Calculated properties

[HISS] RhSn2(101) surface in I4/mcm, 10.6 Å thick film: electron work function = 4.55 eV
[BLYP] CaCu4P2(001) surface in P42/mnm, 5.6 Å thick film: electron work function = 3.71 eV
[optB88-vdW] Zr3N2 in R-3c, (0001) surface, 7.8 Å film: electron work function = 4.13 eV
[LDA] TaBSe in R-3m, 2D form, 1 monolayer (remark: doubtful): electron work function = 4.99 eV
[AM05] NiCuS4, P dopant on a S site (PS) (site 2 of 2) in a sheet, 1 in every 24 substituted: electron work function = 5.04 eV
[HSE] Bi3Se3O(0001) surface in P63/m, 9.0 Å thick film: electron work function = 4.14 eV
[r2SCAN+SOC] TiTaMo2(001) surface in Cmcm, 9.0 Å thick film: electron work function = 4.64 eV
[r²SCAN] Ba3Pd3Cu, (001)-oriented film, roughly 15 angstroms thick, using the ordered phase's crystallographic axes: electron work function = 2.37 eV
[HSE] Au3SbBi2 in Cmcm, (100) surface, 13.6 Å film: electron work function = 4.23 eV
[r²SCAN] Pd6CuAl2(100) surface in Fmmm, 8.0 Å thick film: electron work function = 4.74 eV
[optB86b-vdW] Cr2FeAl(110) surface in F-43m, 4.0 Å thick film (remark: doubtful): electron work function = 4.77 eV
[TM] NiAl2(100) surface in Immm, 6.2 Å thick film (remark: doubtful): electron work function = 4.60 eV
[r²SCAN] Nb2Co2In(101) surface in P4/mbm, 5.6 Å thick film: electron work function = 3.93 eV
[GGA-PBEsol] NiHfAs2(100) surface in P4/nmm, 3.8 Å thick film: electron work function = 5.24 eV
[GGA-PBEsol] AgInSn3(110) surface in C2/m, 12.7 Å thick film: electron work function = 4.13 eV
[SCAN+rVV10] Y2CoZn(110) surface in Fm-3m, 12.0 Å thick film: electron work function = 3.45 eV
[optB88-vdW] Ag2In3(110) surface in C2/m, 9.0 Å thick film: electron work function = 3.92 eV
[GAM] Ba2Rh2Zn in R-3m, (11-20) surface, 6.7 Å film: electron work function = 2.67 eV
[GGA-PBEsol] Pt2CuIn4 in R-3m, (10-11) surface, 7.4 Å film: electron work function = 4.15 eV
[r²SCAN] rutile VO2(110) surface in P42/mnm, 12.8 Å thick film: electron work function = 5.74 eV [observed: VO2 (P21/c): work function = 4.81 eV]
[LDA] RuPdAs(110) surface in F-43m, 10.1 Å thick film: electron work function = 5.00 eV
[GGA-PBEsol] WRuB4(11-20) surface in P-6m2, 7.3 Å thick film: electron work function = 4.83 eV
[GGA-PBEsol] YTi2Ir2(100) surface in I4/mmm, 4.2 Å thick film: electron work function = 3.92 eV
[r²SCAN] TiMo3(110) surface in Fm-3m, 4.4 Å thick film: electron work function = 4.50 eV
[r²SCAN] MnAu3, (100)-oriented film, thickness ≈ 8 Å, Pd substituted for the outermost Au: electron work function = 4.50 eV
[r²SCAN] SrCu4Ga4(100) surface in I4/m, 8.3 Å thick film: electron work function = 4.16 eV
[HSE] Ta2MoMn(110) surface in P4/mmm, 6.6 Å thick film: electron work function = 4.73 eV
[r²SCAN] Sc2TiRu3Si3(010) surface in Amm2, 11.6 Å thick film: electron work function = 3.84 eV
[GGA-PBEsol] TmAu2(001) surface in I4/mmm, 9.0 Å thick film: electron work function = 4.58 eV
[HSE] Ti4CuZn(110) surface in P4/mmm, 10.3 Å thick film: electron work function = 4.35 eV
[LDA] Nb2Co2GaSb(110) surface in I-42d, 8.2 Å thick film: electron work function = 4.45 eV
[r²SCAN] Hf2RuRh(110) surface in Fm-3m, 6.8 Å thick film: electron work function = 4.27 eV